Simulation summary

We ran r2SCAN meta-GGA on Au2TiAl [Fm-3m] and found that its ρ is 11.81 g/cc, its E_hull (compound itself excluded from the hull) is 41 meV/atom, its E_coh is 4.24 eV per atom and its N(E_F) is 0.45 per eV per atom.
When AgZnAl intermetallic [P3m1] is calculated with r2SCAN meta-GGA, the ρ is 7.01 g/cc, the E_hull (compound itself excluded from the hull) is 36 meV/atom, the E_coh is 2.64 eV per atom and the N(E_F) is 0.29 per eV per atom.
We ran r2SCAN meta-GGA on Mg2Cu3Zn [P63/mmc] and found that its ρ is 5.87 g/cc, its E_hull (compound itself excluded from the hull) is -3 meV/atom, its E_coh is 2.94 eV per atom and its N(E_F) is 0.34 per eV per atom.
We ran r2SCAN meta-GGA on CuSbS [Pnma] and found that its ρ is 5.35 g/cc, its E_hull (compound itself excluded from the hull) is 39 meV/atom and its E_coh is 3.32 eV per atom.
We ran r2SCAN+rVV10 on SrBrCl [Pnma] and found that its ρ is 3.85 g/cc, its E_hull (compound itself excluded from the hull) is 69 meV/atom and its E_coh is 4.22 eV per atom.
When CaZrGeO5 [P-1] is calculated with r2SCAN meta-GGA, the ρ is 4.43 g/cc, the E_hull (compound itself excluded from the hull) is 10 meV/atom and the E_coh is 6.21 eV per atom.
When BaTi5O11 (P21/c) is measured, the density is 4.58 g/cm³ (monoclinic, calculated from X-ray cell). When barium titanium oxide (BaTi5O11) [P2_1/c] is calculated with r2SCAN+U, the ρ is 4.53 g/cc and the E_hull (compound itself excluded from the hull) is 1 meV/atom.
We ran r2SCAN meta-GGA on manganese nitride (Mn4N3) [P4/mmm] and found that its ρ is 6.13 g/cc, its E_hull (compound itself excluded from the hull) is 17 meV/atom, its E_coh is 4.47 eV per atom and its N(E_F) is 0.32 per eV per atom.
When C12TeF10 [P21] is calculated with r2SCAN+D4, the ρ is 2.51 g/cc and the E_hull (compound itself excluded from the hull) is 422 meV/atom.
We ran rev-vdW-DF2 on SiICl2 [C2/m] and found that its ρ is 2.73 g/cc and its E_hull (compound itself excluded from the hull) is 37 meV/atom.
When gadolinium gallium oxide (GdGaO3) [Pnma] is calculated with r2SCAN meta-GGA, the ρ is 8.14 g/cc, the E_hull (compound itself excluded from the hull) is 24 meV/atom and the E_coh is 6.02 eV per atom.
When Cr3Si-type Mo3Pt is calculated with r2SCAN meta-GGA, the ρ is 12.95 g/cc, the E_hull (compound itself excluded from the hull) is 70 meV/atom, the E_coh is 5.75 eV per atom and the N(E_F) is 0.94 per eV per atom.
We ran r2SCAN meta-GGA on CaMgF4 [Cmc21] and found that its ρ is 3.15 g/cc, its E_hull (compound itself excluded from the hull) is 63 meV/atom and its E_coh is 5.20 eV per atom.
We ran r2SCAN+rVV10 on Ho(TeO3)Cl [Pnma] and found that its ρ is 5.54 g/cc and its E_hull (compound itself excluded from the hull) is -8 meV/atom.
We ran r2SCAN+U on MgFeO(BO3) [Pnma] and found that its ρ is 3.81 g/cc and its E_hull (compound itself excluded from the hull) is 8 meV/atom.
When V12O29 [C2/m] is calculated with r2SCAN+U, the ρ is 3.70 g/cc, the E_hull (compound itself excluded from the hull) is 27 meV/atom and the N(E_F) is 0.06 per eV per atom.
When cobalt gallium germanide (Co3Ga2Ge) [Cmmm] is calculated with r2SCAN meta-GGA, the ρ is 9.20 g/cc, the E_hull (compound itself excluded from the hull) is 56 meV/atom, the E_coh is 4.06 eV per atom and the N(E_F) is 0.34 per eV per atom.
When cesium magnesium bromide (CsMgBr3) [P6_3/mmc] is calculated with r2SCAN+rVV10, the ρ is 4.14 g/cc, the E_hull (compound itself excluded from the hull) is -39 meV/atom and the E_coh is 3.32 eV per atom.
When gallium aluminum oxide (Ga2Al4O9) [P-3c1] is calculated with r2SCAN meta-GGA, the ρ is 4.88 g/cc, the E_hull (compound itself excluded from the hull) is 14 meV/atom and the E_coh is 5.93 eV per atom.
When lanthanum rhodium platinum boride (LaRh3PtB) [P6/mmm] is calculated with r2SCAN meta-GGA, the ρ is 11.40 g/cc, the E_hull (compound itself excluded from the hull) is -7 meV/atom, the E_coh is 6.07 eV per atom and the N(E_F) is 0.80 per eV per atom.
Measurements on NaSbO3 (R-3) find a density of 4.82 g/cm³ (brizziite, specific gravity). When ilmenite NaSbO3 [R-3] is calculated with r2SCAN+rVV10, the ρ is 5.01 g/cc, the E_hull (compound itself excluded from the hull) is -75 meV/atom and the E_coh is 4.33 eV per atom.
We ran r2SCAN meta-GGA on ErHf2Sn [Cmcm] and found that its ρ is 11.48 g/cc, its E_hull (compound itself excluded from the hull) is 254 meV/atom and its N(E_F) is 0.77 per eV per atom.
When V2Mn3Ga intermetallic [Cmmm] is calculated with r2SCAN meta-GGA, the ρ is 6.80 g/cc, the E_hull (compound itself excluded from the hull) is 3 meV/atom, the E_coh is 3.93 eV per atom and the N(E_F) is 0.40 per eV per atom.
As measured, KN3 (I4/mcm) has a density of 2.04 g/cm³ (body-centred tetragonal). We ran r2SCAN meta-GGA on tetragonal KN3 [I4/mcm] and found that its ρ is 2.06 g/cc, its E_hull (compound itself excluded from the hull) is -30 meV/atom and its E_coh is 4.00 eV per atom.